Simulation summary

Cu (space group Fm-3m), Se atom adsorption on the (111) surface, unreconstructed, with the A step (close-packed, with a square microfacet), on the vicinal (557) surface with terraces 12.4 Å wide, one Se per 7.6 Å of step, with Se at the step, in an hcp hollow, bonded to 2 Cu of the step's edge and 1 Cu of the terrace
functional: DFT (PBEsol)
height above the unrelaxed step edge: 1.71 Å
offset from the unrelaxed step edge towards the lower terrace: -0.67 Å
shortest Se-Cu distance: 2.31 Å

Ru (space group P63/mmc), adsorbed atomic Cl on the (0001) surface, unreconstructed, with the A step (close-packed, with a square microfacet), on the vicinal (01-19) surface with terraces 10.5 Å wide on average, between A and B steps in turn, one Cl per 8.1 Å of step, with Cl at the step, bonded to 2 Ru of the step's edge
functional: DFT (PBEsol)
height above the unrelaxed step edge: 1.63 Å
offset from the unrelaxed step edge towards the lower terrace: 0.85 Å
shortest Cl-Ru distance: 2.35 Å